Calculated properties

Compound  Space group  System  Functional  Calculated band gap [eV]
TaPd3  P63/mmc  (10-10)-oriented surface, 14.2 Å thick  r2SCAN  0.00